DFT results

r2SCAN+rVV10 gives Gd2SnO5 (space group #166) a volume of 12.8 Å³/atom.
r2SCAN+rVV10 gives Sc3MgPtP5 (space group P3m1) a net moment of 0.00 μB/atom.
r2SCAN+U predicts that Cu5MnO4 (space group #123) has a density of 5.61 g/cm³, an energy above competing phases of 220 meV/atom and a states at Fermi level of 0.18 per eV per atom.
r²SCAN gives GaAlO3 (space group Pna21) a density of 5.00 g/cm³, an energy above competing phases of 27 meV/atom and a cohesive energy of 5.66 eV/atom.
r²SCAN predicts that the (0001) surface of LaBeGa (space group P-6m2) has a surface energy of 1.32 J/m2.
r²SCAN gives the (210) surface of Mn4CoGe (space group P42/mmc) a work function of 4.09 eV.
r2SCAN+U predicts that CaTi2O4-type Fe3O4 has a shear modulus of 80 GPa and a Young's modulus of 211 GPa. In the lab, Fe3O4 (magnetite, Fd-3m) shows a Young's modulus of 230.8 GPa (isotropic mean value for mineral). In the lab, Fe3O4 (magnetite, inverse spinel, Fd-3m) shows a shear modulus of 60.3 GPa (single crystal, VRH average from single-crystal constants, GHz ultrasonic interferometry).
r²SCAN gives W2FeSn (space group #139) an energy of formation of 0.07 eV/atom.
r2SCAN+U predicts that Cu9Nb10F60 (space group I4/m) (remark: the magnetic order is undecided) has a net moment of 0.01 μB/atom.
r²SCAN predicts that Al7B16 (space group #191) (non-spin-polarized) has an energy of formation of -0.06 eV/atom.
r2SCAN+rVV10 gives Cu2P2O7 (space group #11) a largest atomic moment of 0.71 μB, a magnetisation of 0.00 T and a lead of parallel spins over the best other order of -18 meV per magnetic atom.
r²SCAN predicts that LaTaCuSi (space group Pmmm) has an energy of formation of -0.46 eV/atom.